Compound & Space group & Case & Functional & Electron band mass [m_e] & experiment \\
\hline
rutile ZnF$_{2}$ & P4$_{2}$/mnm, #136 & +0.8% uniaxial strain along [100] & mBJ & 0.57 & - \\
SiO2 & Pna21 & - & GGA-PBEsol & 0.53 & SiO2 (amorphous): electron mass 0.5 m_e (film, tunnelling effective mass, thermally grown thin oxide, Fowler-Nordheim tunnelling) \\
GeSiN2O & Cm & - & GGA-PBEsol & 0.41 & - \\
cubic Sc$_{2}$CdO$_{4}$ & Fd$\bar{3}$m, #227 & - & DFT-LDA & 0.35 & - \\
rhombohedral SnGeSeTe & R3m, #160 & - & GGA-PBE & 0.34 & - \\
monoclinic GaB$_{3}$N$_{3}$As & Cm, #8 & at 3 GPa & DFT-LDA & 0.66 & - \\
rutile GeO$_{2}$ & P4$_{2}$/mnm, #136 & +2% uniaxial strain along [001], other dimensions held & GGA-PBE & 0.15 & - \\
VCoSi & F-43m & - & r²SCAN & 0.39 & - \\